At the r2SCAN meta-GGA level, double perovskite barium magnesium tungstate [#225] shows an ε(0) of 20.6. Measurements on it find a static permittivity of 20 (perovskite, ceramic, microwave frequency).
According to DFT (PBEsol), Cu$_{2}$GaScS$_{4}$ [#121] (remark: doubtful) has an ε(0) of 11.4.
At the DFT (PBEsol) level, NaLi2N9 [C2/m] shows an ε(0) of 8.9.
At the DFT (PBEsol) level, K$_{2}$ZrH$_{6}$ [#189] shows an ε(0) of 7.4.
According to r2SCAN meta-GGA, Rb$_{2}$CN$_{2}$ (rubidium cyanamide) [#12] has an ε(0) of 6.9.
At the r2SCAN meta-GGA level, HfGeO$_{4}$ (hafnium germanate) [#119] shows an ε(0) of 12.3.
According to r2SCAN meta-GGA, SrAg$_{2}$S$_{2}$ [#164] (remark: doubtful) has an ε(0) of 14.0.
At the DFT (PBEsol) level, NaGaGeS$_{4}$ [#82] shows an ε(0) of 8.1.
At the DFT (PBEsol) level, LaLuV$_{2}$O$_{8}$ [#119] (+1% (001) biaxial strain) shows an ε(0) of 13.4.
According to r2SCAN+D3(BJ)-ATM, Ga$_{3}$AlN$_{4}$ [#160] has an ε(0) of 9.3.
According to DFT (PBEsol), Hf2PbGeO8 [Cmm2] (remark: doubtful) has an ε(0) of 26.4.
According to DFT (PBEsol), Sr6SiO8 [Fm-3m] has an ε(0) of 16.9.